Calculated properties

Compound	System	Functional	Remark	Result
ionizing collision of an electron with a free GeCl3(NC4H8) molecule producing GeCl2(NC4H8) + Cl⁺ + 2e	ligand: pyrrolidino	r2SCAN-D4//ωB97X-D3(BJ)	not checked against measurements	0 K thermochemical threshold energy 16.69 eV
gaseous Bi(SiH3)2	name: bis(silyl)bismuth	ωB97M-V//ωB97X-D3(BJ)	-	change in cation energy upon geometry optimization from the neutral structure -0.20 eV; anion energy change on optimisation from the neutral molecule's geometry -0.13 eV